Computed values

| crystal | space group | system | theory | remark | result |
|---|---|---|---|---|---|
| monoclinic Ga2O3 | - | tungsten atom occupying a gallium lattice site (WGa), on the Ga site with 6 O neighbours at a mean 2.00 Å, net spin 0 μB at charge +3 and 1 μB at charge +2 | HSE06 | such energies were too low in their lab check | vertical transition energy for radiative electron capture, initial charge state +3 1.12 eV; vertical photoionization energy for electron emission from charge state +2 3.36 eV |
| hexagonal SiC | P6_3mc | phosphorus occupying the silicon site at a triple Shockley fault with (5,3) stacking on the (0001) plane, 4H polytype, Zhdanov numbers counted towards the Si face, charge +1 | r²SCAN (VASP) | - | Bader charge on P at the site closest to the fault plane 2.1 e; minimum P–C separation for the site nearest the fault plane 1.818 Å; off-center displacement of P at the site closest to the fault plane 0.00 Å; Q_Bader(P), far from the fault 2.1 e; shortest P–C bond length far from the fault 1.817 Å; P off-site displacement (far from the fault plane) 0.00 Å |
| amorphous MoO3 slab with a surface OH density of 4.1 per nm², modeling the native oxide on molybdenum | - | reaction O-H* + RuO4 → O* and (RuO4·H)*, 1.46 nm² cell | optB88-vdW//r²SCAN+rVV10 | not checked against measurements; one patch of a glass that a learned potential made | ΔE, separated reactants → adsorbed products 0.48 eV |
| rock-salt MgO with 1 Ba for Mg in 16 formula units | - | stress-free, space group Im-3m, pseudocubic axes a ≤ b ≤ c | PBEsol | the same calculation in PBEsol on the r2SCAN+rVV10 structure missed its lab check | optical dielectric constant ε_opt (E ∥ a) 3.41; high-frequency relative permittivity ε∞ in the b direction 3.41; ε∞ along c 3.41 |
| ZrO2 in the monoclinic P21/c phase, Gd substituting on 6.25% of cation sites and F on 3.12% of anion sites | - | stress-free, one quasi-random Zr30Gd2O62F2 cell | r²SCAN+rVV10 | - | average AIM (Bader) charge of Gd 2.21 e; average AIM (Bader) charge of Zr 2.68 e; average AIM (Bader) charge of O -1.34 e; average AIM (Bader) charge of F -0.80 e |
| the aqueous cleavage of the Si-O bond of C6H18O3Si3 (SMILES C[Si]1(C)O[Si](C)(C)[O:2][Si:1](C)(C)O1, between its mapped atoms) by water | - | 3 further explicit waters, in pure water, direct path with no adduct | PBE0-D3(BJ)/SMD//B3LYP-D4 | this method missed its lab check | Gibbs free energy of the reactant complex relative to the separated reactants at 25 °C 21.5 kJ mol⁻¹; ΔG(separated reactants → TS, 25 °C) for concerted Si–O bond formation and cleavage with 4 H transfers 140.0 kJ mol⁻¹; ΔG of the product complex vs. separated reactants (25 °C) 17.2 kJ mol⁻¹ |
| pristine Mo(110) | - | (ethylcyclopentadienyl)(pyrrolyl)ruthenium adsorbed, 1.12 nm² cell, gas at 10 Pa | transition-state theory on rev-vdW-DF2//r²SCAN+rVV10 | this method missed its lab check on desorption; the adsorbed molecule has a nearly broken bond | log10 of the equilibrium site occupancy (fraction of sites) by the intact molecule at 250 °C, neglecting reactions 0.0 |
| gaseous SiCl2I2 | - | 10 Pa in 100 Pa of N2 | unimolecular rate theory on ωB97M(2)//PBE0-D3(BJ) | the same calculation in ωB97M-V missed its lab check on main-group rates | log k upper limit (base 10, k in s⁻¹) for total one-step unimolecular decomposition at 100 °C -24.6; log k upper limit (base 10, k in s⁻¹) for total one-step unimolecular decomposition at 200 °C -16.4; log k upper limit (base 10, k in s⁻¹) for total one-step unimolecular decomposition at 300 °C -11.2; log k upper limit (base 10, k in s⁻¹) for total one-step unimolecular decomposition at 400 °C -7.6; conservative (lower-bound) decomposition temperature, total one-step unimolecular rate of 0.01 s⁻¹ 675 °C |
| gaseous Mn(allyl)2⁻ | - | quintet, anion of: bis(allyl)manganese | PBE0-D3(BJ)//ωB97X-D3(BJ) | a ground state's spin is unsure | spin-state electronic energy gap (septet minus quintet) 0.15 eV |
| H-covered Si(110) surface, apart from the reacting sites | - | reaction SiCl4(g) → SiCl3* + Cl* (dissociative adsorption) at two bonded surface atoms (bare Si and bare Si), 1.25 nm² cell | transition-state theory on HSE06-D3(BJ)//r²SCAN+rVV10 with a CCSD(T) cluster correction | r2SCAN+rVV10 missed its lab check on barriers | lg(k/s⁻¹), adsorbed state → TS, at 800 °C 9.5; lg(k/s⁻¹), adsorbed state → TS, at 1000 °C 9.9 |
| gas-phase electron-impact dissociative ionization RuO2H2 + e⁻ → O⁺ + Ru(O)H2 + 2e⁻ | - | - | ωB97M-V//ωB97X-D3(BJ) | not checked against measurements | reaction threshold energy from thermochemistry at 0 K 18.87 eV |
| (0001) face of wurtzite-structure ZnO after hydroxylation, carrying 5.6 OH bridges per nm² | - | surface O atom (bonded to H and 2 Zn; accepting an H bond from O; 0.1 Å above the adsorbate-free surface's top heavy atom) beside the adsorbed product of the step O-H* + Zr(NMe2)4 → O-Zr(NMe2)3* + HNMe2, coverage 0.92 per nm² | r²SCAN+rVV10 | the slab has an unscreened polarization field; the product may have lower forms | bonded O–H distance 0.96 Å; length of the shortest oxygen–zinc bond 2.08 Å; longest O–Zn bond 2.11 Å; d(H···A) of the H-bond accepted from O 1.73 Å |
| initially clean Ge(100)-p(2×2) with buckled dimers after adsorption of 6.3 H atoms per nm² | - | reaction H(g) → H(surface), 1.28 nm² cell | rev-vdW-DF2//r²SCAN+rVV10 | r2SCAN+rVV10 missed its lab check on metals | avg. reaction energy, zero to current coverage -2.87 eV |
| splitting of the SiH(OH)-Si bond by HF at a (100)-type edge atom of a water-solvated ten-atom silicon cage with dangling bonds saturated by hydrogen | - | 3 further explicit waters, etchant at 1 mol/L, associative path | PBE0-D3(BJ)/SMD//B3LYP-D4 | this method missed its lab check; in ωB97M-V/SMD it lies below a neighboring minimum, so is no barrier from that side | Gibbs activation energy ΔG‡ of TS1 measured from the separate reactants (2 H transfers with formation of the Si-F bond, 25 °C) 51.5 kJ mol⁻¹ |
| the gas-phase reaction [Bi(OSiMe3)3]2 → 2 Bi(OSiMe3)3 | - | - | a collision-limit estimate on ωB97M(2)//PBE0-D3(BJ) | not checked against measurements | log₁₀ of the upper-bound high-pressure-limit rate coefficient in s⁻¹ at 200 °C 11.4 |
| the gas-phase reaction P(OiPr)3 → P(OiPr)2 + OiPr | - | - | r²SCAN-D4//PBE0-D3(BJ) | not checked against measurements | bond dissociation enthalpy, ΔH_298 364.0 kJ mol⁻¹ |